Computed values

tetragonal NbW<sub>2</sub> (space group I4/mmm), neutral H in an interstitial position, biaxially strained by -1.6% in the (001) plane, supercell of 27 atoms, niobium-rich by DFT-PBE => defect formation energy 0.22 eV
θ-CuGa<sub>2</sub>, neutral vacancy on the Cu sublattice, 24-atom simulation cell by DFT-PBEsol => mean outward relaxation of the nearest neighbours around the defect -0.060 Å, greatest distance moved by any host atom 0.115 Å
triclinic SnSi<sub>2</sub>S<sub>3</sub>O<sub>3</sub> (space group P1) by DFT-PBEsol => atomic volume 18.8 Å3/atom
Bi4Se3Te3 (space group P2/m), sheet, 2 layers by PBE+D3(BJ) => average nearest-neighbor distance 2.960 Å, z<sub>max</sub> − z<sub>min</sub> of the atomic positions 17.27 Å, average layer-to-layer distance 9.864 Å
Pt2Mo-type VNi<sub>2</sub>, (001) facet, slab thickness = 18.8 Å by DFT (r2SCAN) (remark: doubtful: it includes the strain energy of another functional's geometry) => specific surface energy 2.97 J m⁻²
trigonal HfSn<sub>3</sub>O<sub>8</sub> (space group P3m1) by hybrid DFT (HSE06) => theoretical E<sub>g</sub> 3.91 eV
orthorhombic IrPtSi<sub>2</sub> (space group Pmn2<sub>1</sub>), (100) facet, slab thickness = 7.1 Å by DFT (r2SCAN) => DOS within ~0.4 eV of E<sub>F</sub> 0.411 states/eV per atom
orthorhombic ordered Sn<sub>0.75</sub>Si<sub>0.25</sub>O<sub>2</sub> (space group Cmmm), O-site F (next to 1 Si and 2 Sn), site fraction 1/16 by optB88-vdW => theoretical maximum gap around the Fermi energy 0.872 eV, theoretical gap between the highest occupied and lowest unoccupied levels 0.000 eV
trigonal AlVC<sub>2</sub> (space group P3m1), neutral antisite Al on the vanadium sublattice (5-fold site), 32-atom supercell, referenced to the pure elements by PET-MAD-S 1.6 (machine-learned potential) => defect formation energy 1.35 eV
Bi2BrCl5, sheet by DFT-PBEsol (remark: doubtful: the cell and its end members may not have kept one structure) => ΔE<sub>mix</sub> vs. isostructural 2D BiBr<sub>3</sub> and 2D BiCl<sub>3</sub> 0.501 meV/atom
monoclinic Sn<sub>2</sub>GeSiO<sub>8</sub> (space group C2/m), neutral antisite Ge on the Sn sublattice, 36-atom supercell, referenced to the pure elements by MACE-MPA-0 (machine-learned potential) => defect formation energy 0.04 eV
tetragonal Na<sub>3</sub>In (space group I4/mmm), (100) facet, slab thickness = 9.7 Å by DFT (LDA) (remark: doubtful) => DOS within ~0.2 eV of E<sub>F</sub> 0.574 states/eV per atom
MgFeClBr3, sheet by LAK (remark: doubtful) => electron affinity χ 4.96 eV
Al2GaAs3 (space group I-4m2), (100) surface, 6.0 Å film by DFT-PBE => valence band maximum below the vacuum level 5.24 eV
MnP-type WP (space group Pnma) by rSCAN => DOS within ~0.2 eV of E<sub>F</sub> 0.357 states/eV per atom
orthorhombic ordered Hf<sub>0.5</sub>Zr<sub>0.5</sub>N (space group Pmmn), (001) facet, slab thickness = 16.5 Å by rev-vdW-DF2 (remark: doubtful: it includes the strain energy of another functional's geometry) => specific surface energy 2.43 J m⁻²
ilmenite-type potassium metaantimonate, (10-11) facet, slab thickness = 9.1 Å by DFT (r2SCAN) => electron affinity χ 1.73 eV
orthorhombic molybdenum tetraboride (space group Immm) by DFT-PBEsol => atomic volume 8.4 Å3/atom
orthorhombic PbSnS<sub>2</sub> (space group Amm2), (010) facet, slab thickness = 8.1 Å by DFT (r2SCAN) => specific surface energy 0.28 J m⁻²
hcp Al (space group P63/mmc), neutral Al vacancy, 36-atom cell, from the pure elements by DFT-PBEsol => defect formation energy 0.61 eV [measured: Al (fcc, Fm-3m): vacancy formation energy 0.68 eV (muon trapping)]
1T-palladium ditelluride, (11-20) facet, slab thickness = 6.1 Å by DFT (r2SCAN) (remark: doubtful: it includes the strain energy of another functional's geometry) => specific surface energy 0.59 J m⁻²
rhombohedral ordered Li<sub>3</sub>Sb<sub>0.5</sub>As<sub>0.5</sub> (space group R-3m), neutral vacancy on the Li sublattice (next to 1 As, 4 Li and 3 Sb), 32-atom supercell, referenced to the pure elements by DFT-PBEsol => defect formation energy 0.94 eV
monoclinic In<sub>2</sub>AlAs<sub>3</sub> (space group Pm) by DFT-PBEsol (remark: doubtful: the gap is so narrow that the bands may be inverted) => harmonic average of the effective mass of holes over crystal directions 0.057 m₀
trigonal PdTeSe (space group P3m1), (11-20) facet, slab thickness = 9.8 Å by DFT (LDA) (remark: doubtful: it includes the strain energy of another functional's geometry) => specific surface energy 0.77 J m⁻²
TiNbSi4 (space group P21/m) by DFT-PBEsol => unit-cell parameter a 7.034 Å, length of lattice vector b 3.575 Å, lattice parameter c 7.072 Å, volumetric mass density 4.884 g/cc, average nearest-neighbor distance 2.500 Å, angle β between the conventional lattice vectors a and c 104.6 degrees
monoclinic ZrTiGeSi<sub>3</sub> (space group C2), (100) facet, slab thickness = 6.5 Å by DFT-PBEsol => specific surface energy 1.82 J m⁻²
monoclinic Al<sub>2</sub>Cu (space group C2/m), (001) facet, slab thickness = 9.0 Å by EAM (force field) => specific surface energy 1.11 J m⁻²
WC-type NbN (space group P-6m2), (11-20) surface, 10.3 Å film by DFT-PBEsol => DOS within ~0.2 eV of E<sub>F</sub> 0.454 states/eV per atom
monoclinic ordered Hf<sub>0.75</sub>Zr<sub>0.25</sub>O<sub>2</sub> (space group P2/m), neutral vacancy on the Hf sublattice (site 2 of 2), 24-atom simulation cell by DFT-PBE (remark: doubtful: the cell, or its vacuum, may be too small for this result) => mean outward relaxation of the nearest neighbours around the defect 0.206 Å, greatest distance moved by any host atom 0.494 Å
monoclinic CoGe (space group C2/m), (100) surface, 17.1 Å film by DFT-PBEsol => DOS within ~0.2 eV of E<sub>F</sub> 0.667 states/eV per atom
orthorhombic TiCoSi (space group Pnma), (001) facet, slab thickness = 10.3 Å by DFT-PBE => DOS within ~0.2 eV of E<sub>F</sub> 1.084 states/eV per atom
rhombohedral Cd<sub>2</sub>HfZrO<sub>6</sub> (space group R3), neutral vacancy on the O sublattice (4-fold site), 30-atom supercell, referenced to the pure elements by SevenNet-l3i5 (machine-learned potential) => defect formation energy 3.49 eV